Computed values

| Formula | System | Method | Remark | ⁶⁷Zn quadrupole coupling constant (C_Q) [MHz] |
|---|---|---|---|---|
| amorphous Ga-Zn oxide (Ga:Zn = 1:2) | Zn atom (bonded to 4 O at 1.93 to 1.99 Å) (the higher in coupling of 2 such), defect-free, quenched sample 6 | r2SCAN with semicore states | such values missed their lab check; a learned potential made the glass | 10.8 |
| a-GaZnO (Ga:Zn = 1:5) | Zn atom (bonded to 3 O and 1 H; to 4 O without the defect; 2.12 Å from the defect) at an O vacancy holding one H (charge +1; as H on metal; the missing O was bonded to 1 Ga and 2 Zn; nearest metals Ga at 1.7 Å, Zn at 1.9 Å, Zn at 2.1 Å, Ga at 3.2 Å and Zn at 3.2 Å) | LAK on r2SCAN geometries | such values missed their lab check; a learned potential made the glass | 44.0 |